First-principles data

[BLYP] Lu3O4Br (P4/mmm): average volume per atom = 18 Å³/atom